[r2SCAN on HSE06 geometries] monoclinic ZrO2 (space group P21/c), Mg on Zr's site next to a vacancy of O, charge +1, spin 1/2, on the O site with 3 Zr at a mean 2.09 Å, about C1 symmetry, nucleus: Zr with 7 O at 2.03 to 2.27 Å, 2.21 Å from the atom with the most spin (remark: this charge is never the stable one; the isotropic part lacks core polarization; in a test radical the isotropic part was over 25% off the all-electron value): axial hyperfine parameter b of ⁹¹Zr (defined by A∥ = a + 2b) = 0.37 MHz